pyrochlore Dy2Sn2O7
functional: HSE
density: 8.03 g/cm³
energy above competing phases: -63 meV/atom

NaBeAsO4 in I-4, #82
functional: r²SCAN
density: 3.37 g/cm³
energy above competing phases: -64 meV/atom
cohesive energy: 4.81 eV/atom